Simulation summary

MgRhAu2 intermetallic (space group I4/mmm, #139)
functional: DFT-r2SCAN
ħω_p (intraband, unscreened): 4.76 eV
plasmonic quality factor −ε1/ε2 at 633 nm: 0.19
solar absorptivity of the opaque material: 38 %
visible light transmittance of a 10 nm film: 26 %
energy width ΔE of the hyperbolic window: 0.00 eV
mean imaginary part of the interband dielectric function from 800 to 2500 nm: 33

Ni8ZnP2 (nickel zinc phosphide) (space group P-1, #2)
functional: DFT-r2SCAN
ħω_p (intraband, unscreened): 3.29 eV
smallest principal value of unscreened ħω_p: 2.70 eV
lowest plasmon excitation energy: 18.95 eV
plasmonic quality factor −ε1/ε2 at 633 nm: 0.26
solar absorptivity of the opaque material: 40 %
visible light transmittance of a 10 nm film: 28 %

Hf4Ga3Al (space group Pmm2)
functional: DFT-r2SCAN
ħω_p (intraband, unscreened): 4.25 eV
smallest principal value of unscreened ħω_p: 3.14 eV
lowest plasmon excitation energy: 15.42 eV
plasmonic quality factor −ε1/ε2 at 633 nm: 0.03
solar absorptivity of the opaque material: 48 %
visible light transmittance of a 10 nm film: 37 %

Y8CAs3Se3 (space group R-3m)
functional: r2SCAN+rVV10
ħω_p (intraband, unscreened): 3.05 eV
lowest plasmon excitation energy: 16.12 eV
solar absorptivity of the opaque material: 63 %
visible light transmittance of a 10 nm film: 63 %
energy width ΔE of the hyperbolic window: 0.00 eV
mean imaginary part of the interband dielectric function from 800 to 2500 nm: 8.9

Ba3AlSb2O9 (space group P-3m1, #164)
functional: DFT-r2SCAN
ħω_p (intraband, unscreened): 2.58 eV
smallest principal value of unscreened ħω_p: 1.19 eV
lowest plasmon excitation energy: 1.43 eV
interband threshold energy Eib: 4.48 eV
transparency window width above the plasmon energy: 3.04 eV
solar absorptivity of the opaque material: 73 %

ordered Hf1.5Ti0.5Cu (space group P4mm, #99)
functional: DFT-r2SCAN
ħω_p (intraband, unscreened): 3.25 eV
smallest principal value of unscreened ħω_p: 2.55 eV
lowest plasmon excitation energy: 15.31 eV
solar absorptivity of the opaque material: 42 %
visible light transmittance of a 10 nm film: 20 %
energy width ΔE of the hyperbolic window: 0.00 eV

MoMnCo4 intermetallic (space group F-43m, #216)
functional: DFT-r2SCAN
ħω_p (intraband, unscreened): 3.14 eV
lowest plasmon excitation energy: 9.63 eV
solar absorptivity of the opaque material: 37 %
visible light transmittance of a 10 nm film: 15 %
mean imaginary part of the interband dielectric function from 800 to 2500 nm: 60

Hf2TiNbN (hafnium titanium niobium nitride) (space group P4/mmm, #123)
functional: DFT-r2SCAN
ħω_p (intraband, unscreened): 4.35 eV
smallest principal value of unscreened ħω_p: 4.30 eV
lowest plasmon excitation energy: 12.75 eV
solar absorptivity of the opaque material: 42 %
visible light transmittance of a 10 nm film: 24 %
energy width ΔE of the hyperbolic window: 0.00 eV

La6Ru2Au (space group C2/m)
functional: DFT-r2SCAN
ħω_p (intraband, unscreened): 3.03 eV
smallest principal value of unscreened ħω_p: 2.88 eV
lowest plasmon excitation energy: 11.18 eV
plasmonic quality factor −ε1/ε2 at 633 nm: 0.07
solar absorptivity of the opaque material: 40 %
visible light transmittance of a 10 nm film: 21 %

Ba2Ag4Sb3As (space group P-4m2, #115)
functional: r2SCAN+rVV10
ħω_p (intraband, unscreened): 3.92 eV
smallest principal value of unscreened ħω_p: 1.99 eV
lowest plasmon excitation energy: 11.38 eV
solar absorptivity of the opaque material: 51 %
visible light transmittance of a 10 nm film: 39 %
energy width ΔE of the hyperbolic window: 0.18 eV

Ti5CO2N2 (space group R-3m, #166)
functional: DFT-r2SCAN
ħω_p (intraband, unscreened): 5.36 eV
smallest principal value of unscreened ħω_p: 2.94 eV
lowest plasmon excitation energy: 12.10 eV
plasmonic quality factor −ε1/ε2 at 633 nm: 2.0
solar absorptivity of the opaque material: 26 %
visible light transmittance of a 10 nm film: 54 %

Ca2Ag intermetallic (space group P-62m, #189)
functional: DFT-r2SCAN
ħω_p (intraband, unscreened): 3.58 eV
smallest principal value of unscreened ħω_p: 3.27 eV
lowest plasmon excitation energy: 3.57 eV
transparency window width above the plasmon energy: 0.00 eV
plasmonic quality factor −ε1/ε2 at 633 nm: 1.5
solar absorptivity of the opaque material: 27 %

Y3SnTe2 (yttrium tin telluride) (space group C2/c, #15)
functional: r2SCAN+rVV10
ħω_p (intraband, unscreened): 3.65 eV
smallest principal value of unscreened ħω_p: 3.59 eV
lowest plasmon excitation energy: 15.41 eV
solar absorptivity of the opaque material: 61 %
visible light transmittance of a 10 nm film: 40 %
energy width ΔE of the hyperbolic window: 0.00 eV

Hf4Pd15Au intermetallic (space group P4/mmm, #123)
functional: DFT-r2SCAN
ħω_p (intraband, unscreened): 3.48 eV
smallest principal value of unscreened ħω_p: 2.34 eV
lowest plasmon excitation energy: 9.48 eV
solar absorptivity of the opaque material: 46 %
visible light transmittance of a 10 nm film: 10 %
energy width ΔE of the hyperbolic window: 0.00 eV

ScMg8 (space group I4/mmm)
functional: DFT-r2SCAN
ħω_p (intraband, unscreened): 4.87 eV
smallest principal value of unscreened ħω_p: 4.64 eV
lowest plasmon excitation energy: 11.12 eV
plasmonic quality factor −ε1/ε2 at 633 nm: 1.2
solar absorptivity of the opaque material: 21 %
visible light transmittance of a 10 nm film: 20 %

TaMnCoIr intermetallic (space group Pmmm, #47)
functional: DFT-r2SCAN
ħω_p (intraband, unscreened): 4.42 eV
smallest principal value of unscreened ħω_p: 3.72 eV
lowest plasmon excitation energy: 15.89 eV
solar absorptivity of the opaque material: 47 %
visible light transmittance of a 10 nm film: 21 %
energy width ΔE of the hyperbolic window: 0.00 eV

Mn2Ni3As (manganese nickel arsenide) (space group R-3m, #166)
functional: DFT-r2SCAN
ħω_p (intraband, unscreened): 4.41 eV
smallest principal value of unscreened ħω_p: 3.35 eV
lowest plasmon excitation energy: 18.83 eV
plasmonic quality factor −ε1/ε2 at 633 nm: 0.26
solar absorptivity of the opaque material: 41 %
visible light transmittance of a 10 nm film: 27 %

Nd2Cu2Cd intermetallic (space group Cmmm, #65)
functional: DFT-r2SCAN
ħω_p (intraband, unscreened): 3.92 eV
smallest principal value of unscreened ħω_p: 3.27 eV
lowest plasmon excitation energy: 12.15 eV
plasmonic quality factor −ε1/ε2 at 633 nm: 0.54
solar absorptivity of the opaque material: 38 %
visible light transmittance of a 10 nm film: 37 %

inverse Heusler Fe2CoGe
functional: DFT-r2SCAN
ħω_p (intraband, unscreened): 5.95 eV
lowest plasmon excitation energy: 21.69 eV
plasmonic quality factor −ε1/ε2 at 633 nm: 0.19
solar absorptivity of the opaque material: 41 %
visible light transmittance of a 10 nm film: 19 %
mean imaginary part of the interband dielectric function from 800 to 2500 nm: 11

Ba2MgRuO6 (barium magnesium ruthenium oxide) (space group Fm-3m, #225)
functional: DFT-r2SCAN
ħω_p (intraband, unscreened): 1.43 eV
lowest plasmon excitation energy: 0.70 eV
transparency window width above the plasmon energy: 0.73 eV
solar absorptivity of the opaque material: 76 %
visible light transmittance of a 10 nm film: 51 %
mean imaginary part of the interband dielectric function from 800 to 2500 nm: 0.62

ScV2 intermetallic (space group I4/mmm, #139)
functional: DFT-r2SCAN
ħω_p (intraband, unscreened): 3.21 eV
smallest principal value of unscreened ħω_p: 2.86 eV
lowest plasmon excitation energy: 9.32 eV
solar absorptivity of the opaque material: 47 %
visible light transmittance of a 10 nm film: 18 %
energy width ΔE of the hyperbolic window: 0.00 eV

SrMg4Rh2 intermetallic (space group P4_2/mnm, #136)
functional: DFT-r2SCAN
ħω_p (intraband, unscreened): 4.38 eV
lowest plasmon excitation energy: 7.99 eV
plasmonic quality factor −ε1/ε2 at 633 nm: 0.58
solar absorptivity of the opaque material: 35 %
visible light transmittance of a 10 nm film: 30 %
energy width ΔE of the hyperbolic window: 0.00 eV

FeRhPd6 intermetallic (space group P4/mmm, #123)
functional: DFT-r2SCAN
ħω_p (intraband, unscreened): 5.12 eV
smallest principal value of unscreened ħω_p: 4.85 eV
lowest plasmon excitation energy: 7.87 eV
plasmonic quality factor −ε1/ε2 at 633 nm: 0.53
solar absorptivity of the opaque material: 28 %
visible light transmittance of a 10 nm film: 16 %

Ta4SiB (space group P4/mcc, #124)
functional: DFT-r2SCAN
ħω_p (intraband, unscreened): 3.81 eV
smallest principal value of unscreened ħω_p: 3.01 eV
lowest plasmon excitation energy: 21.94 eV
solar absorptivity of the opaque material: 45 %
visible light transmittance of a 10 nm film: 20 %
energy width ΔE of the hyperbolic window: 0.00 eV